Simulation summary

formula  space group  case  method  remark  CBM depth below vacuum [eV]
Al4O8Si(20-1) surface  C2/m  outermost layer O, subsurface Al, from the bulk band edges  DFT-HSE06  -  3.7
zinc vanadium oxide ZnVO3  P-1  (01-2) face, outermost layer 2 O, subsurface ZnV, 2 O and VO2, from the bulk band edges  DFT-r2SCAN  -  4.8
Ta2Pt3S8  Pbam  (100) surface, ending in S over Pt, S, S, Ta and S, from the bulk band edges  DFT-HSE06  -  4.6
GeNaNd3S7(10-10) surface  P6_3  outermost layer S, subsurface S and Nd, from the bulk band edges  DFT-r2SCAN  4f levels left out  3.7
cobalt molybdenum fluoride CoMoF6  R-3  (0001) face, outermost layer Co, subsurface 3 F, from the bulk band edges  r²SCAN+U  -  7.0
BaCaO2  Pnma  (102) surface, ending in Ba over O, Ba and O, from the bulk band edges  DFT-HSE06  -  -0.2
rubidium gold antimonide Rb3Au3Sb2  R-3m  (0001) face, outermost layer half a layer of Rb, subsurface Sb, from the bulk band edges  r²SCAN+rVV10  -  1.6
titanium oxysulfate (TiO(SO4))  C2/c  (001) face, outermost layer O, subsurface Ti, from the bulk band edges  DFT-HSE06  -  5.9
lanthanum yttrium selenide LaY3Se6  P2_1/m  (001) face, outermost layer Se, subsurface YSe, from the bulk band edges  r²SCAN+rVV10  -  4.0
yttrium iridium oxide Y2IrO6  P2_1/c  (010) face, outermost layer O, subsurface O and Y, from the bulk band edges  DFT-r2SCAN  -  5.5
B2K3Nb3O12(10-10) surface  P-62m  outermost layer half a layer of O, subsurface K, from the bulk band edges  DFT-HSE06  -  4.5
NaTb(SO4)2·H2O(10-10) surface  P3_121  outermost layer O, subsurface 3 O, from the bulk band edges  DFT-HSE06  4f levels left out  1.1
vanadium molybdenum oxide V2MoO8  C2/m  (201) face, outermost layer half a layer of MoO, subsurface O, from the bulk band edges  DFT-HSE06  -  6.6
VB2O4  C2/c  (110) surface, ending in O over B, from the bulk band edges  DFT-HSE06  -  1.0
Au2LaO16S4(100) surface  C2/m  outermost layer 2 O, subsurface 2 O, from the bulk band edges  DFT-HSE06  -  6.5
double perovskite NdO6SbSr2(010) surface  -  outermost layer O, subsurface O and SrO, from the bulk band edges  DFT-r2SCAN  4f levels left out  1.7
Ge7P12Sr(11-20) surface  R-3  outermost layer Ge, subsurface P, from the bulk band edges  DFT-HSE06  -  3.5
BaCuFTe(100) surface  P4/nmm  outermost layer BaCuFTe, subsurface BaCuFTe, from the bulk band edges  DFT-r2SCAN  -  2.1
Ba2CrO3F  P4/nmm  (001) surface, ending in F over Ba, from the bulk band edges  r²SCAN+U  -  -0.5
Al2Cu2STe3(110) surface  C2  outermost layer Te, subsurface Al, from the bulk band edges  r²SCAN+rVV10  -  3.9
β-iron tetraphosphide(131) surface  C2/c  outermost layer P, subsurface P and Fe, from the bulk band edges  DFT-r2SCAN  -  4.4
erbium copper tin sulfide Er3CuSnS7  P6_3  (11-20) face, outermost layer half a layer of Cu2Sn2S2, subsurface ErS2, from the bulk band edges  DFT-HSE06  4f levels left out  4.0
CuMnO8P2(10-1) surface  P2_1/m  outermost layer 2 O, subsurface O, from the bulk band edges  DFT-HSE06  -  6.9
sodium osmium oxide Na2OsO4  P-62m  (21-30) face, outermost layer O, subsurface NaO (out of NaO2), O, Na, Os (out of NaOs) and O, from the bulk band edges  DFT-r2SCAN  -  3.8